DFT results

According to r2SCAN+rVV10, the reaction Ge-Se + H2O → Ge-OH + H-Se of one molecule with one Ge-Se bond in amorphous GeSe (at one 2.52 Å bond picked for a low transition state, with the attacked Ge bonded to 3 Se, and the leaving Se to 2 Ge at an angle of 89° to the bond) (remark: a learned potential made the glass) has a ZPE correction to the energy of the unreacted molecule next to the bond (relative to the free gas and bare glass) of 0.06 eV.

According to r2SCAN+rVV10, the reaction Ti-O + CH3OH → Ti-OCH3 + H-O of one molecule with one Ti-O bond in a-TiO₂ (for one 2.08 Å Ti–O bond chosen for its low-energy transition state, attacked Ti coordinated by 5 O, leaving O by 2 Ti, Ti–O–Ti angle 143°) (remark: a learned potential made the glass) has a ZPE correction to the energy of the unreacted molecule next to the bond (relative to the free gas and bare glass) of 0.13 eV.

At the r2SCAN+rVV10 level, the reaction Ga-O + H2 → Ga-H + H-O of one molecule with one Ga-O bond in a-Ga₂O₃ (one representative bond, d(Ga–O) = 1.92 Å, forming ∠Ga–O–Ga = 113° and 115°, attacked Ga bound to 5 O, leaving O to 3 Ga) (remark: a learned potential made the glass) shows a ZPE correction to the energy of the unreacted molecule next to the bond (relative to the free gas and bare glass) of 0.18 eV.

According to r2SCAN+rVV10, the reaction Si-O + NH3 → Si-NH2 + H-O of one molecule with one Si-O bond in amorphous Y2Si2O7 (at one 1.67 Å bond picked as typical, with the attacked Si bonded to 4 O, and the leaving O to 2 Si at an angle of 123° to the bond) (remark: a learned potential made the glass; other bonds change too) has a ZPE correction to the energy of the unreacted molecule next to the bond (relative to the free gas and bare glass) of 0.17 eV and a ZPE correction to the reaction energy (from the gas-phase molecule and pristine glass) of 0.17 eV.

At the r2SCAN+rVV10 level, the reaction Ge-Se + H2O → Ge-OH + H-Se of one molecule with one Ge-Se bond in a-GeSe₂ (at one 2.4 Å bond picked for a low product, with the attacked Ge bonded to 4 Se, and the leaving Se to 1 Se and 1 Ge at an angle of 108° to the bond) (remark: a learned potential made the glass) shows a ZPE correction to the energy of the unreacted molecule next to the bond (relative to the free gas and bare glass) of 0.06 eV and a ZPE correction to the reaction energy (from the gas-phase molecule and pristine glass) of -0.01 eV.

According to r2SCAN+rVV10, the reaction Nb-O + CH3OH → Nb-OCH3 + H-O of one molecule with one Nb-O bond in a-Nb₂O₅ (attack at the Nb of one NbO7 unit, 2.05 Å bond taken as typical, leaving O shared by 2 Nb with a bridging angle of 110°) (remark: a learned potential made the glass; other bonds change too) has a ZPE correction to the energy of the unreacted molecule next to the bond (relative to the free gas and bare glass) of 0.11 eV.

According to r2SCAN+rVV10, the reaction Si-O + HBr → Si-Br + H-O of one molecule with one Si-O bond in amorphous fluorinated silicon oxide (SiOF) with 7 at.% fluorine (simulation cell Si₃₆F₈O₆₈) (attack at the Si of one SiO4 unit, 1.62 Å bond taken as typical, leaving O shared by 2 Si with a bridging angle of 142°) (remark: the glass is a bond-switching model) has a ZPE correction to the energy of the unreacted molecule next to the bond (relative to the free gas and bare glass) of 0.04 eV and a ZPE correction to the reaction energy (from the gas-phase molecule and pristine glass) of 0.12 eV.